Computed values

Q: What does r²SCAN+rVV10 give for pyridine adsorbed on fluorinated rutile SnO2(110), with 4.7 terminal F and 4.7 bridging F per nm² (molecularly adsorbed at 0.78 per nm²) (remark: not checked against measurements; depends on the slab's thickness)?
A: The adsorption energy E_ads (negative = exothermic) is -1.25 eV.

Task: estimate the transition-state theory on ωB97M-V//r²SCAN+rVV10 result for the reaction Ge2H6 → GeH3* + GeH3* (opening one of the surface's Si-O bonds) on dehydrated a-SiO2 (1.4 free OH nm⁻², strained and exposed Si) (1.45 nm² supercell, gas pressure 10 Pa) (remark: r2SCAN+rVV10 missed its lab check on sticking probabilities; one patch of a glass that a learned potential made; the product can fall back, so it assumes a further step that takes 1 s; the slab has a lower form; with estimated vibrations).
Answer: log10 of the site-normalized net reaction rate in s⁻¹ at 150 °C, with competing channels neglected -11.7, log10 of the site-normalized net reaction rate in s⁻¹ at 250 °C, with competing channels neglected -9.6, log10 of the site-normalized net reaction rate in s⁻¹ at 350 °C, with competing channels neglected -8.5 and log10 of the site-normalized net reaction rate in s⁻¹ at 450 °C, with competing channels neglected -8.9